Calculated properties

| compound | space group | system | theory | remark | result |
|---|---|---|---|---|---|
| In2Ga2PSb3 | No. 160 | - | GGA-PBEsol | - | cell length a 4.352 Å; lattice parameter c 42.99 Å |
| hexagonal diamond tin | - | - | PBE+SOC | doubtful | DOS within ~0.2 eV of E_F 0.046 states/eV per atom |
| TiMoC (11-20) | No. 156 | 6.0 Å thick film | GGA-PBEsol | - | E_vac − E_F 3.58 eV |
| HfGeSi2O8 | I-4m2 | - | WC | - | direction-averaged hole mass m_h (harmonic mean) 1.990 m0 |
| BaSrMgTeO6 | No. 216 | N(O), with 8.33% nitrogen | PBEsol0 | - | calculated HOMO-LUMO gap 2.513 eV; total magnetic moment per cell 1 Bohr magnetons; largest local spin magnetic moment μ_spin 0.580 Bohr magnetons |
| Cd2H3F | No. 224 | - | r²SCAN | - | mean electronic dielectric constant ε_∞ 6.227; n_∞ (orientational average) 2.495; refractive index difference n_e − n_o 0.000 |
| Hg3Sb2S2Cl8 | No. 12 | - | r2SCAN0+D4 | - | calculated electronic band gap 4.65 eV |
| In2AlGaP4 | No. 6 | - | GGA-PBEsol | - | mass density 4.122 g/cm3; nearest-neighbor distance averaged over all atoms 2.399 Å; cell length a 5.656 Å; unit-cell parameter b 3.997 Å; lattice parameter c 8.022 Å; interaxial angle β in the conventional cell 90.05 deg |